Calculations on the (321) twin grain boundary of β-Sn with DFT (PBEsol) (remark: not checked against measurements; the work of separation may be too high; the cut leaves faces that lie above the crystal's plain ones; the boundary is a wide layer) yield a work of separation of 1.02 J/m².
With r2SCAN+rVV10, we obtain for the band of the umbrella of CH3 bonded to N (2 modes per cell) at the reacting site after the step O-H* + O-Hf(C5H5)(NMe2)2* → (O)2Hf(C5H5)(NMe2)* + HNMe2 (earlier: HfCp(NMe2)3 binds at O-H and loses NMe2 as HNMe2) on amorphous SiO2 with 4.1 OH/nm² (1.5 nm² supercell) (remark: not checked against measurements; one small patch, and a learned potential made the glass; the product may have lower forms) an infrared intensity (per cell, field normal to the surface) of 1.0 km/mol.
With rev-vdW-DF2//r2SCAN+rVV10, we obtain for the reaction N-H* + Si3H8 → N-SiH2(SiH3)* + SiH4 on a-Si3N4 with 4.3 NH2/nm² and 4.3 NH/nm² (1.16 nm² surface unit cell) (remark: not checked against measurements; its edge-sharing tetrahedra may be unusually reactive; one patch of a glass that a learned potential made; other bonds change too; the slab has a lower form) a reaction energy (from the separated reactants to the adsorbed products) of -1.00 eV, a reaction energy (from the separated reactants to the separated products) of -0.72 eV and a desorption energy of the gaseous product of 0.28 eV.
Calculations on C on Al's site in wurtzite AlN (P63mc) (charge +2, spin 1/2, about Cs symmetry, nucleus: C with 3 N at 1.41 Å, part of the defect, 2.76 Å from the atom with the most spin) with DD-PBE0 on HSE06 geometries yield an isotropic ¹³C hyperfine coupling a of 2.36 MHz, an axial ¹³C hyperfine coupling b (A∥ = a + 2b) of 0.51 MHz and a net spin on the atom (in its Voronoi cell) of 0.004 electrons.
With r2SCAN+rVV10, we obtain for Sb adatom on a free-standing 1H-WSe2 monolayer with a nearest-neighbour Se divacancy in the top layer (where the adatom comes to rest after approaching the upper face) a Bader charge of Sb of -0.02 e, a Hirshfeld moment of Sb of 0.16 μB, a net spin moment of 1 μB and a shortest Sb-W distance of 2.75 Å.
Calculations on one W atom on free-standing monolayer h-BN with a 21.8° tilt boundary of pentagons and heptagons, with N-N bonds (at its deepest site) with r2SCAN+rVV10 yield a height above the sheet's mid-plane of -1.08 Å, a Bader charge of W of 1.52 e, a Hirshfeld moment of W of 1.70 μB, a net spin moment of 2 μB, a shortest W-N distance of 1.96 Å and a shortest W-B distance of 2.10 Å.
With DFT (PBEsol), we obtain for rutile TiO2 with 1 Al for Ti and 1 interstitial H in 8 formula units (lowest arrangement found, (101) film clamped to the lattice of IrO2, space group P1, the ideal rutile cell's axes) (remark: not checked against measurements; for one orientation of the dopants; the cell is polar, so this may be a frozen ferroelectric's response; undoped rutile TiO2 comes out much too soft; includes local shifts around the defects) an ionic polarization from formal charges of 9.6 μC/cm².
With ωB97M-V/SMD//B3LYP-D4 with 12 explicit outer waters, we obtain for the aqueous-phase deprotonation step [Ag(OH)(H2O)] → [Ag(OH)2]⁻ + H⁺ (remark: this method missed its lab check; the method's mean absolute error on like measurements is 1.6 log units) a pKa at 25 °C of 10.6 and a standard Gibbs energy of reaction at 25 °C of 60.4 kJ/mol.
Calculations on an O atom (neighbours Ga at 1.90 Å (which has 5 O), In at 2.12 Å (6 O), In at 2.22 Å (6 O), Zn at 2.27 Å (5 O)) in amorphous multicomponent oxide with In, Ga and Zn cations in a mole ratio of 4:1:1 (quenched structure 4 without defects, reorganized into a lower-energy form, spectrum broadened by 1 eV, energy scale aligned using the measured ZnO peak) with r2SCAN with half a core hole (remark: such values missed their lab check; a learned potential made the glass) yield an onset of the O K-edge absorption (where the cross-section reaches 0.25 Mb) of 531.83 eV, a centroid of the O K-edge absorption (over 528 to 548 eV) of 538.53 eV, a peak energy of the O K-edge absorption (1st of 2 peaks) of 534.5 eV and a peak energy of the O K-edge absorption (2nd of 2 peaks) of 539.5 eV.
Calculations on the reaction RuH* → Ru* + H* on Ru/Si-terminated CsCl-type RuSi(110) with rev-vdW-DF2 (remark: this method missed its lab check) yield an activation barrier from the adsorbed reactant of 0.46 eV.
With DFT (r2SCAN), we obtain for the (11-20) surface plane of lithium niobate (No. 161) (LiNbO3-type structure, 15.4 Å slab, relaxed in the 1×1 cell, a corrugated cut whose sides interlock by 0.73 Å, with O outermost on both sides, for the O atom 0.71 Å below the outermost atom) (remark: a lower structure may be missing) an outward displacement from the bulk site of -0.08 Å, a lateral displacement from the bulk site of 0.19 Å, a Bader charge of -1.05 e and a shortest O-Nb distance of 1.75 Å.
Calculations on the reaction BH3(g) → BH2* + H* (dissociative adsorption; BH2 goes to the Ge atom and H to the Si atom) at neighbouring atoms of two dimers in one row (bare Si and bare Ge) on clean Si(001)-(2×1) surface (surface cell area 2.36 nm²) with r2SCAN+rVV10 (remark: not checked against measurements) yield an adsorption energy before reaction (negative if bound) of -2.18 eV and a reaction energy (from the separated reactants to the product) of -1.42 eV.
With PW6B95-D3(BJ)//ωB97X-D3(BJ), we obtain for the gas-phase ligand exchange GeCl4 + Al(C2H5)3 → GeCl3CH2CH3 + Al(C2H5)2Cl (remark: not checked against measurements) a reaction enthalpy at 298 K of -137.1 kJ/mol.
Calculations on a Ga atom (bonded to 4 O; 3.41 Å from the defect) at an O vacancy (charge 0; the missing O was bonded to 3 In; nearest metals In at 1.8 Å, In at 2.0 Å, In at 2.6 Å, Ga at 3.4 Å and Ga at 4.0 Å) in amorphous multicomponent oxide with In, Ga and Zn cations in a mole ratio of 1:2:1 with LAK on r2SCAN geometries (remark: such values missed their lab check; a learned potential made the glass; includes a lasting rearrangement of the glass) yield a quadrupole coupling C_Q of ⁷¹Ga of -13.2 MHz.
With RPBE//rev-vdW-DF2, we obtain for *Al(CH3)Cl2 → *Al(CH3)Cl + *Cl on RuAl(100) (Al-terminated) (remark: this method puts whole depositions too far uphill) a reaction energy (each species adsorbed separately) of 0.32 eV.
With ωB97M-V//ωB97X-D3(BJ), we obtain for the gas-phase dissociation SnMeF2⁺ → SnF2⁺ + CH3 (remark: not checked against measurements) a dissociation energy at 0 K of 3.47 eV.
With r2SCAN ΔSCF on r2SCAN+rVV10 geometries, we obtain for a surface Ni atom (bonded to 5 Si, and to Mg of the adsorbate; 0.1 Å below the adsorbate-free surface's top heavy atom) beside intact adsorbed MgCp2 on clean (010)-oriented NiSi surface (Pnma convention, b shorter than a and c) (adsorbate coverage of 0.89 per nm²) (remark: its lab check passed, but had no case like this; the thin slab distorts; the surface is metastable, as it has a lower form; partly dissociated, with a bond stretched by over 18%; its calibration, in a metal, may not carry over; at best metastable, as a reacted form is lower) a core-level Ni 2p3/2 binding energy (from the Fermi level, calibrated to one measured line) of 853.17 eV.
With transition-state theory on RPBE//r2SCAN+rVV10, we obtain for the etch step *Mg + *OH + HCl(g) → *Mg-Cl + H2O(g) (HCl turning OH into H2O; once the site has reacted with 1 HCl) on unpassivated MgO(100) surface (1.41 nm² supercell) (remark: not checked against measurements; the products lie above the transition state) a log10 of the rate of crossing the barrier in s⁻¹ (from the gas at 1 Torr, per free site, 250 °C) of -3.0, a log10 of the rate of crossing the barrier in s⁻¹ (from the gas at 1 Torr, per free site, 600 °C) of -0.5, a log10 of the rate constant of crossing the barrier in s⁻¹ (from the adsorbed state, 25 °C) of -2.6, a log10 of the rate constant of crossing the barrier in s⁻¹ (from the adsorbed state, 250 °C) of 4.1 and a log10 of the rate constant of crossing the barrier in s⁻¹ (from the adsorbed state, 600 °C) of 7.6.
Calculations on Ni(acac) adsorbed on Al/Ni-terminated NiAl(110) precovered with 12.8 Al per nm² (0.94 nm² cell, acac: acetylacetonate) with optB88-vdW//rev-vdW-DF2 (remark: the same calculation in rev-vdW-DF2 missed its lab check on clean surfaces; an adsorbed state may be short-lived; it binds differently on the clean surface) yield a change in adsorption energy from the clean surface (positive if weaker) of -1.72 eV.
Calculations on the reaction Ga(C2H5)2* → GaH(C2H5)* + C2H4(g) (β-hydride elimination; the group's β H atom goes to the Ga atom that bore the alkyl) at the two atoms of one dimer (Si-Ga(C2H5)2 and Si-H) on otherwise H-covered Si(001)-2×1 (2.36 nm² cell) with r2SCAN+rVV10 (remark: its k-points omit Γ, so the gap may be too wide) yield a highest occupied level of the slab (before the step, relative to vacuum) of -5.20 eV, a lowest unoccupied level of the slab (before the step, relative to vacuum) of -3.23 eV, a highest occupied level of the slab (after the step, with any gaseous product gone, relative to vacuum) of -5.30 eV and a lowest unoccupied level of the slab (after the step, with any gaseous product gone, relative to vacuum) of -3.33 eV.
Calculations on the gas-phase EI fragmentation SnI2 + e⁻ → [SnI]⁺ + I + 2e⁻ with CCSD(T)//ωB97X-D3(BJ) (remark: not checked against measurements) yield a thermochemical threshold energy at 0 K of 9.54 eV.
Calculations on gaseous HfEt(NMe2)2⁻ (anion of: bis(dimethylamido)(ethyl)hafnium) with ωB97M-V//ωB97X-D3(BJ) (remark: more diffuse functions might bind the anion more) yield a ground-state spin multiplicity of 1.
Calculations on the reaction Al(CH3)F* → Al(CH3)* + F* on Al-terminated Al3Ti(110) with optB88-vdW//rev-vdW-DF2 (remark: this method puts whole depositions too far uphill) yield a reaction energy (each species adsorbed separately) of 0.46 eV.
Calculations on the reaction SiH3(NiPr2) → SiH2(NiPr2)* + H* (SiH3(NiPr2) = (diisopropylamino)silane) at a full inhibitor layer of butanethiol (bound by BuSH → C4H9S* + ½ H2; 6.1 per nm²), less one molecule per cell, on bare copper(111) (1.48 nm² surface unit cell) with optB88-vdW//r2SCAN+rVV10 (remark: not checked against measurements) yield a transition-state energy (relative to the separated reactants) of 1.83 eV, an activation barrier (from the adsorbed state) of 2.57 eV and a reaction energy (from the separated reactants to the adsorbed products) of 1.35 eV.